DFT results

1. zinc-blende SnGe: GFN1-xTB (tight binding) shear modulus (Hill average) 22.67 GPa, Young's modulus (Hill average) 60.92 GPa, elastic constant C11 86.30 GPa, elastic constant C12 54.35 GPa, elastic constant C44 28.66 GPa
2. TaMoIr3Co3 (Pm): MACE-MPA-0 (machine-learned potential) shear modulus (Hill average) 134.7 GPa, Young's modulus (Hill average) 349.0 GPa